Calculated properties

GGA-PBEsol gives a Ga3AsP2(100) slab in Cmc21 (film 11.6 angstroms in thickness) an E_surf of 0.76 J/m^2.